Calculated properties

[DFT-r2SCAN] L10 MnGa (100) (#123): surface energy = 1.51 J/m2
[DFT-r2SCAN] Ag2ZnSiO4 (101) (#82) (remark: may be polar): surface energy = 0.83 J/m2